Calculated properties

YScGaN₃ in No. 156 | PET-MAD-S 1.6 (machine-learned potential) | C44: 85.50 GPa | Voigt-Reuss-Hill Poisson ratio ν_VRH: 0.305 | speed of sound (longitudinal, polycrystalline): 7.177 km/s | transverse acoustic velocity v_T in polycrystalline form: 3.800 km/s | Debye temperature (elastic): 556.8 K
fluorite-type cobalt disilicide in No. 225, -0.75% [001] uniaxial strain | r2SCAN | density of states N(E) averaged over approximately E_F ± 0.2 eV: 0.321 states/eV per atom | Fermi-surface average of v_F: 7.874 10⁵ m/s | unscreened plasma energy averaged over polarisation directions: 6.552 eV | in-plane Drude plasma frequency: 6.572 eV | unscreened plasma frequency along c: 6.510 eV | ρ_0λ averaged over transport directions: 9.323 10⁻¹⁶ Ω m²; vs expt.: unstrained CoSi2 (Fm-3m): plasma energy 5.8 eV (optical)
CaF₂ (calcium fluoride) in No. 225 | LDA | direction-averaged hole mass m_h (harmonic mean): 1.944 m_e
B1 magnesium oxide, -1.6% [001] uniaxial strain | LAK | average electron effective mass: 0.37 m_e
Hg4SeS3 in P-43m | PBEsol | mean atomic volume: 26.4 Å3/atom
TaNbN in No. 156 | PET-OMat-S (machine-learned potential) | formation energy from the elements: -0.82 eV atom⁻¹
TiNbMoAl₅ in No. 123 | PBEsol | density of states N(E) averaged over approximately E_F ± 0.2 eV: 0.587 states/eV per atom
PtTe in No. 194 | PBEsol | unscreened plasma energy averaged over polarisation directions: 7.202 eV | in-plane Drude plasma frequency: 6.479 eV | unscreened plasma frequency along c: 8.463 eV | ρ_0λ averaged over transport directions: 8.246 10⁻¹⁶ Ω m² | ρ_0λ within the basal plane: 10.56 10⁻¹⁶ Ω m² | c-axis resistivity–mean free path product: 5.730 10⁻¹⁶ Ω m²